Calculated properties

Formula & Symmetry & Case & Theory & Remark & Result \\
\hline
Li$_{5}$PS & P4/mmm & $\mathrm{C_{P}}$, 1 out of 8 & DFT-r2SCAN & - & total magnetic moment per cell 1 Bohr magnetons; largest local magnetic moment (spin contribution) 0.485 Bohr magnetons \\
FeSi2 & Cmce & Cu substituting for Si (site 1 of 2), 1 in 16 & DFT-PBEsol & doubtful: the moment doesn't fit the electron count, so bands are partly filled on this k-mesh & total magnetic moment per cell 1.361 Bohr magnetons; largest local magnetic moment (spin contribution) 0.473 Bohr magnetons \\
Cd$_{5}$Hg$_{3}$Te$_{8}$ & Fmm2 & $\mathrm{Ga_{Hg}}$ (site 1 of 2), 1 out of 6 & Hartree-Fock & doubtful & total magnetic moment per cell 1 Bohr magnetons \\
Br$_{2}$H$_{4}$MnO$_{2}$ & C2/m & $\mathrm{Mn_{i}}^{×}$, cell size N$_{atoms}$ = 36 & DFT-r2SCAN & not the ground state & total magnetic moment per cell 25 Bohr magnetons; largest local magnetic moment (spin contribution) 4.526 Bohr magnetons \\